Calculated properties

Calculations on the aqueous [Ge(OH)₂(H₂O)] complex (TPY-3 geometry, singlet spin state) with B3LYP-D4/C-PCM with 12 explicit outer waters yield an average Ge–O(hydroxide) bond length of 1.875 Å, an average Ge–O distance to the coordinated water molecules of 2.106 Å, a mean number of solute–H···OH₂ hydrogen bonds to the outer waters of 3.5 and a mean count of accepted hydrogen bonds from outer-sphere water of 3.5.